1. Os-Al compound OsAl in Pm-3m, solute Si atoms, element-rich limits at μ_i = μ_i(pure element) or where a vacancy formation energy reaches zero, other compounds neglected: RPBE on r2SCAN geometries (remark: the same calculation in r2SCAN missed its lab check; this route is in doubt) Q (V_Os mechanism, equilibrium, Os-rich, from the most stable site) 4.34 eV, equilibrium E_a for Al-vacancy-assisted diffusion from the ground-state site, Os-rich 5.49 eV, equilibrium E_a for Os-vacancy-assisted diffusion from the ground-state site, Al-rich 2.17 eV, Q (V_Al mechanism, equilibrium, Al-rich, from the most stable site) 6.22 eV
2. gas-phase dissociative ionization e⁻ + Zr(NH2)3(NMe2) → Zr(NH2)2(NMe2)⁺ + NH2 + 2 e⁻: CCSD(T)//ωB97X-D3(BJ) (remark: not checked against measurements) reaction threshold energy from thermochemistry at 0 K 9.81 eV
3. amorphous mixed oxide of indium, gallium and zinc in the atomic proportions 2:1:2, Zn atom (bonded to 4 O; 3.35 Å from the defect) at interstitial H (charge +1; as a hydroxyl; nearest metals In at 2.5 Å, In at 2.5 Å, In at 2.7 Å, Zn at 3.0 Å and In at 3.3 Å): DFT (r2SCAN) (remark: such values missed their lab check; a learned potential made the glass) ⁶⁷Zn quadrupolar coupling constant C_Q 17.8 MHz, η (EFG) 0.75
4. hafnium(IV) silicate (HfSiO4) in I4_1/amd, F(O)-N(O) associate, energetically preferred configuration in each charge state: DFT (r2SCAN) (remark: not checked against measurements) minimum principal component of the elastic dipole tensor for q = 0 (positive = expansive) 1.6 eV, intermediate principal elastic dipole component, charge 0 (sign convention: positive = expansive) 2.6 eV, largest principal value of the elastic dipole tensor in charge state 0 (positive for lattice expansion) 9.3 eV